Simulation summary

amorphous Al2O3 surface with OH at an areal density of 7.2 nm⁻², In atom (bonded to 3 C, and to O of the surface) of intact adsorbed InMe3, adsorbed at an areal density of 0.90/nm²; PBEsol ΔSCF on r²SCAN+rVV10 geometries (remark: not checked against measurements; one small patch, and a learned potential made the glass; the surface is metastable, as it has a lower form; at best metastable, as a reacted form is lower; a bond of the surface opens); core-level In 3d5/2 binding-energy shift (relative to In bonded to 3 C in gaseous InMe3) -2.04 eV
amorphous indium gallium oxide with an atomic In:Ga ratio of 2:1, O atom (bonded to 1 In and 2 Ga; 3.93 Å from the defect) at interstitial H (charge -1; as a hydroxyl; nearest metals In at 2.4 Å, In at 2.5 Å, In at 2.6 Å, Ga at 2.8 Å and In at 3.1 Å); HSE06 on r²SCAN geometries (remark: such values missed their lab check; a learned potential made the glass; the structure isn't a minimum in HSE06; it may ionize in a larger cell; metals trap two of the electrons, and in HSE06 such forms are almost never as stable as charge +1); quadrupole coupling C_Q of ¹⁷O 4.33 MHz
H3PO4-aided Si-O hydrolysis step in aqueous etching of Al silicate (cluster model Si(OH)3-OAl(OH)2(H2O)), with 3 extra explicit water molecules and 1 M etchant, via an associative route; PBE0-D3(BJ)/SMD//B3LYP-D4 (remark: this method missed its lab check; includes the metal's uptake of water; the metal may hold too few waters; forms with a further bridge, which can be much lower, were left out); Gibbs energy of the reactant complex relative to the separated reactants (25 °C) -31.9 kJ/mol; Gibbs energy of the first transition state relative to the separated reactants (Si-O forms, 25 °C) 38.3 kJ/mol; Gibbs energy of the first intermediate relative to the separated reactants (adduct, 25 °C) 35.8 kJ/mol; Gibbs energy of the second intermediate relative to the separated reactants (adduct, 25 °C) 43.7 kJ/mol; Gibbs energy of the third transition state relative to the separated reactants (H transfer, 25 °C) 43.4 kJ/mol; Gibbs energy of the third intermediate relative to the separated reactants (adduct, 25 °C) 43.6 kJ/mol
hydroxylated (101) surface of α-cristobalite SiO2, 4.9 OH nm⁻², all single silanols, reaction O-SiMe3* + SiCl4 → O-SiCl3* + SiMe3Cl (inhibitor's displacement; following O-H* + SiMe3(NMe2) → O-SiMe3* + HNMe2; the grafted Si is bonded to one O of the surface), 1.63 nm² simulation cell; ωB97M-V//r²SCAN+rVV10 with a CCSD(T) cluster correction (remark: not checked against measurements); adsorption energy before reaction (negative if bound) -0.49 eV; reaction energy (from the separated reactants to the separated products) -0.18 eV; reaction energy (from the separated reactants to the adsorbed products, before desorption) -0.65 eV; desorption energy of the gaseous product 0.47 eV
GaAs(100)-(2×2), ending in As dimers with one H each, etch step *AsH + HF(g) → F (on 2 Ga) + *AsH-H (HF splitting its H-F bond), in-plane supercell area: 1.28 nm2; ωB97M-V//r²SCAN+rVV10 (remark: not checked against measurements); adsorption energy before reaction (negative if bound) -0.29 eV; reaction energy (from the separated reactants to the product) -0.23 eV
hydrogen-covered 2×1 silicon (001) surface, band of the Si-H stretch of SiH bonded to Ge and two Si (one mode per cell) at the reacting site after the step H* + H* → H2(g) (with one atom from each of two neighbouring top atoms that aren't dimerised (SiH-H and GeH-H); each site atom also has an outer H), slab model with a cell area of 2.4 nm²; DFT (PBEsol) (remark: the product may have lower forms); mean length of the stretching bonds 1.506 Å
amorphous In-Ga-Zn oxide (In:Ga:Zn = 5:1:6), O atom (bonded to 1 In and 3 Zn; 3.63 Å from the defect) at interstitial H (charge +1; as a hydroxyl; nearest metals Zn at 2.3 Å, Zn at 2.5 Å, In at 2.5 Å, In at 2.7 Å and In at 2.9 Å); HSE06 on r²SCAN geometries (remark: such values missed their lab check; a learned potential made the glass); quadrupole coupling C_Q of ¹⁷O 2.35 MHz
CH2NH2 adsorbed on Si-terminated NbSi2(10-12); rev-vdW-DF2; shortest bond from adsorbate C to surface Si 1.92 Å; shortest bond from adsorbate N to surface Nb 2.36 Å; C-H bond length within the adsorbate 1.10 Å; C-N bond length within the adsorbate 1.49 Å; N-H bond length within the adsorbate 1.03 Å
the reaction WOF4* + Si* → WOF3* + SiF* on Si-terminated tetragonal WSi2(112); r²SCAN+rVV10//rev-vdW-DF2 (remark: the same calculation in rev-vdW-DF2 missed its lab check); activation barrier from the separately adsorbed reactants 0.46 eV
the reaction [CH3][N]1[Si]2[N]([CH3])[C]12[CH3]* → cyclo[C(CH3)N(CH3)SiN(CH3)]* on Ru(10-11); harmonic transition-state theory on RPBE//rev-vdW-DF2 (remark: a bond is so stretched that an adsorbate may be little more than its pieces; the barrier may be far too high, as the path may not begin at the reactant's lowest pose; further bonds break past the saddle); log10 of the forward rate constant in s⁻¹ (200 °C) 9.3; log10 of the forward rate constant in s⁻¹ (300 °C) 10.1; log10 of the forward rate constant in s⁻¹ (400 °C) 10.6
ZnEt2 adsorbed on bare GaN(10-10), adsorbed without dissociation, 0.55/nm²; HSE06-D3//r²SCAN+rVV10 (remark: not checked against measurements; at best metastable, as a reacted form is lower in r2SCAN+rVV10); adsorption energy (negative if bound) -1.75 eV
gas-phase electron-impact dissociative ionization OBr2 + e⁻ → Br⁺ + BrO + 2e⁻; B2GP-PLYP-D3(BJ)//ωB97X-D3(BJ) (remark: not checked against measurements); thermochemical threshold energy at 0 K 12.99 eV